Calculated properties

| Crystal | Symmetry | System | Functional | Result | lab value |
|---|---|---|---|---|---|
| Mn4N | Pm-3m | (110) plane strained biaxially by +3%, remaining dimensions unchanged | HSE06 | average DOS within approximately ±0.2 eV of the Fermi level 0.484 states/eV per atom; electron spin polarization in an energy window around EF -53.91 %; largest local spin magnetic moment μ_spin 3.987 μ_B | unstrained Mn4N (perovskite type, Pm-3m): ordered moment 0.9 μB (for Mn, Mn(f) site, antiparallel to Mn(e)) |
| TlZr5 | Cmmm | (010) plane strained biaxially by +2.4%, remaining dimensions unchanged | PBEsol | average DOS within approximately ±0.2 eV of the Fermi level 1.212 states/eV per atom; strain energy Es 15.10 meV atom⁻¹; average of the two in-plane principal stresses (tension taken as positive) 4.728 GPa | - |
| monoclinic Pt3Si | - | - | r2SCAN+D3(BJ)-ATM | average DOS within approximately ±0.2 eV of the Fermi level 0.192 states/eV per atom | - |
| AgCu4Ru3 | Cm | same cell size and shape as Co3AgCu4 | PBEsol | average DOS within approximately ±0.2 eV of the Fermi level 0.887 states/eV per atom | - |